Simulation summary

r²SCAN on HSE06 geometries run on germanium, substitutional Cu impurity, at the measured lattice, charge 0, spin 1/2, about Cs symmetry, nucleus: Cu with 4 Ge at 2.30 to 2.38 Å, part of the defect and with the most spin (remark: transition-metal guests' couplings missed their lab check; probably depends on the cell's size; sensitive to the k-mesh; much of the isotropic part may be the PAW potential's error; rough, as it's sensitive to the k-mesh; the orbital term is left out, and may be large) finished: isotropic ⁶³Cu hyperfine coupling a = -31.8 MHz
HSE06 run on quartz (silica) in No. 154, Cu–Ge complex (Cuᵢ–Ge_Si), charge 0, spin 1/2, about C1 symmetry, nucleus: Cu with 2 O at 1.93 to 1.98 Å and 1 Ge at 2.33 Å, part of the defect and with the most spin (remark: transition-metal guests' couplings missed their lab check; this charge is never the stable one; much of the isotropic part may be the PAW potential's error; the orbital term is left out, and may be large) finished: isotropic ⁶³Cu hyperfine coupling a = 158 MHz